DFT results

| Compound | Space group | Case | Method | Remark | Result |
|---|---|---|---|---|---|
| Mg2GeSi2O8 | C2/m | (001) surface, 7.6 Å film | r2SCAN | - | E_vac − E_VBM 7.1 eV |
| Ir4CuAl3 | Fmmm, No. 69 | - | r2SCAN | - | a 5.961 Å; b lattice parameter 5.962 Å; unit cell dimension c 11.94 Å; ρ 14.29 g/cc; ⟨dNN⟩ 2.565 Å; Al–neighbour distance averaged over the 8 closest atoms 2.581 Å |
| LaPdZnGe2(100) slab | I-4m2, No. 119 | 4.2 Å thick film | r²SCAN+SOC | - | surface energy σ 1.2 J m-2 |
| yttrium selenide fluoride | Pnma, No. 62 | - | PBEsol | - | calculated largest energy gap near the Fermi level 2.361 eV; calculated highest occupied to lowest unoccupied eigenvalue gap 2.361 eV |
| Hf3Ru4In | C2/m, No. 12 | - | PBEsol | - | V/N 16 A^3/atom |
| Ge5Si | P21/m | (010) surface, 4.0 Å film, hydrogen-capped | HSE06 | - | calculated energy band gap 2.7 eV |
| LaCo4Ga | P-6m2, No. 187 | zinc substituting for gallium, site fraction 1/6 | PBEsol | - | electronic density of states near the Fermi level (within about 0.4 eV) 1.193 states/eV per atom; spin polarization near EF -55.87 %; total spin magnetic moment of the cell 24.6 Bohr magnetons; largest atomic spin magnetic moment 1.394 Bohr magnetons |
| Ba2SrPd4Sn3 | P-4m2, No. 115 | neutral barium vacancy, supercell size: 30 atoms, reference: pure elements | PBEsol | - | energy of formation 2.9 eV |
| InGa3N4(100) slab | I-42m, No. 121 | 4.6 Å thick film | r²SCAN+rVV10 | doubtful: it includes the strain energy of another functional's geometry | surface energy σ 2.5 J m-2 |
| WMoSSe3 | R3m | F substituting for S, 1 in 4 | PBEsol | doubtful | total spin magnetic moment of the cell 0.187 Bohr magnetons; largest atomic spin magnetic moment 0.065 Bohr magnetons |
| Hf2TaSi2(100) slab | P4/mbm, No. 127 | 13.6 Å thick film | PBEsol | - | surface energy σ 2.9 J m-2 |
| SrFe2ZrO6 | Pmn2_1, No. 31 | - | r2SCAN | not the ground state | net spin moment 1.0 μ_B/atom |